First-principles data

Formula	System	Method	Remark	Energy referenced to the polar Pca21 film [meV per formula unit]
P42/nmc-phase ZrO$_{2}$ whose cation sites are 3.12% Zn and whose O sites are 1.56% vacant, the vacancies compensating the dopant	polar-phase (001) in-plane lattice, ε$_{∥}$ = -2%, this phase in its lowest-energy epitaxial orientation, single quasirandom Zr$_{31}$ZnO$_{63}$ supercell	DFT-PBEsol	the same calculation in r2SCAN+rVV10 missed its lab check	4.4
polar orthorhombic (Pca21) ZrO2 with uncompensated vacancies on 1.56% of the O sites	clamped to the polar phase's (111) plane at -2% biaxial strain, in its own lowest orientation, Zr32O63 cell	DFT-r2SCAN	not checked against measurements	-0.4
tetragonal (P42/nmc) Hf0.5Zr0.5O2 with Lu on 6.25% of the cation sites and compensating vacancies on 1.56% of the O sites	clamped to the polar phase's (111) plane at -2% biaxial strain, in its own lowest orientation, one quasi-random Hf15Zr15Lu2O63 cell	r2SCAN+rVV10	this method missed its lab check; the tetragonal cell is distorted, and is tetragonal only on average	2.8
vacancy-compensated Ga-doped Pca2₁ ZrO$_{2}$, Ga on 6.25% of cation sites and vacancies on 1.56% of O sites	polar-phase (111) in-plane lattice, ε$_{∥}$ = +3%, this phase in its lowest-energy epitaxial orientation, single quasirandom Zr$_{30}$Ga$_{2}$O$_{63}$ supercell	r2SCAN+rVV10	not checked against measurements; the polar phase is strongly distorted; the best-oriented polar phase is strongly distorted	0.0
titanium-doped tetragonal-phase HfO$_{2}$ (P42/nmc), doping level 6.25% of cation sites	polar-phase (001) in-plane lattice, ε$_{∥}$ = 0%, this phase in its lowest-energy epitaxial orientation, single quasirandom Hf$_{30}$Ti$_{2}$O$_{64}$ supercell	DFT-PBEsol	the same calculation in r2SCAN+rVV10 missed its lab check; the tetragonal cell is distorted, and is tetragonal only on average	53.2
monoclinic (P21/c) HfO2 with La on 6.25% of the cation sites and compensating vacancies on 1.56% of the O sites	clamped to the polar phase's (111) plane at +1% biaxial strain, in its own lowest orientation, one quasi-random Hf30La2O63 cell	HSE06 on r2SCAN+rVV10 geometries	not checked against measurements	45.9
substoichiometric antipolar Pbca HfO$_{2}$ missing 3.12% of its oxygen atoms, with the vacancies uncompensated	coherent with the polar phase's (111) plane at 0% biaxial strain, in its own energetically preferred orientation, Hf$_{32}$O$_{62}$ simulation cell	DFT-r2SCAN	not checked against measurements	-15.9
tetragonal (P42/nmc) HfO2 with Be on 3.12% of the cation sites and compensating vacancies on 1.56% of the O sites	clamped to the polar phase's (111) plane at +2% biaxial strain, in its own lowest orientation, one quasi-random Hf31BeO63 cell	DFT-PBEsol	the same calculation in r2SCAN+rVV10 missed its lab check; the tetragonal cell is distorted, and is tetragonal only on average	3.8
Hf$_{0.5}$Zr$_{0.5}$O$_{2}$ (Pca2₁) doped with Sn at 6.25% of the cation sublattice	polar-phase (111) in-plane lattice, ε$_{∥}$ = 0%, this phase in its lowest-energy epitaxial orientation, single quasirandom Hf$_{15}$Zr$_{15}$Sn$_{2}$O$_{64}$ supercell	DFT-r2SCAN	not checked against measurements	0.0
antipolar o-HfO$_{2}$ (Pbca) with 12.5% Y cation substitution compensated by 3.12% vacancies on the O sublattice	polar-phase (001) in-plane lattice, ε$_{∥}$ = -2%, this phase in its lowest-energy epitaxial orientation, single quasirandom Hf$_{28}$Y$_{4}$O$_{62}$ supercell	DFT-PBEsol	not checked against measurements	-32.8
(Al, Ta) co-doped monoclinic ZrO$_{2}$ (P21/c) with 6.25% Al and 6.25% Ta on the cation sites	polar-phase (001) in-plane lattice, ε$_{∥}$ = -2%, this phase in its lowest-energy epitaxial orientation, single quasirandom Zr$_{28}$Al$_{2}$Ta$_{2}$O$_{64}$ supercell	r2SCAN+rVV10	not checked against measurements	-29.8
Y:HfO$_{2}$ in the non-polar Pbcn phase, with Y on 6.25% of cation sites and compensating V_O on 1.56% of O sites	polar-phase (001) in-plane lattice, ε$_{∥}$ = -3%, this phase in its lowest-energy epitaxial orientation, single quasirandom Hf$_{30}$Y$_{2}$O$_{63}$ supercell	HSE06 on r2SCAN+rVV10 geometries	not checked against measurements	-41.2